{"formula": "Al4CuPt", "sg": "Cmmm", "case": "pressure: 12 GPa", "xc": "r2SCAN", "density of states within about 0.2 eV of the Fermi energy [states/eV per atom]": 0.303}